Computed values

C vacancy with added 4 H near the interface of nitrided SiO2 on the polar faces of 4H-SiC, 3.8 Å into the 4H-SiC from interface 1, the Si face, (0001), of 4H-SiC against nitrided SiO2 by HSE06 hybrid DFT (remark: one site in one model; this method missed its lab check) -> transition level above valence band of 4H-SiC (+2/0) 0.67 eV